Calculated properties

Crystal; Symmetry; System; Method; Remark; Result
C8GeSi7; Cm, monoclinic; -; r2SCAN meta-GGA; -; hole effective mass (harmonic mean over directions) 0.704 m0
HfO2; P42/nmc, tetragonal; -; LAK; doubtful: it includes the strain energy of another functional's geometry; structural energy difference relative to the P21/c form 53.68 meV atom⁻¹
Sb2Te3; -; ultrathin sheet; PBE+D3(BJ); -; electron affinity (EA) 4.2 eV
chalcopyrite LiGaTe2; I-42d; -; PET-OMat-S+D3(BJ) (machine-learned potential); -; lowest q = 0 optical phonon frequency ν_opt (minus sign if imaginary) 45.06 1/cm
MgO3Zn2; Imm2, orthorhombic; +3% biaxial strain in the (001) plane; DFT (PBE); -; atomic volume 12 Å³ per atom
CoCu; C2/m, monoclinic; C2/m order; DFT (PBE); -; ΔEf 0.1 eV per atom
BrHLi6S2; C2, monoclinic; on the lattice of Li6S2HI; LAK; -; calculated minimum vertical band gap 4.530 eV
Al2AsSb; R3m; -; DFT (PBE); -; atomic volume 27 Å³ per atom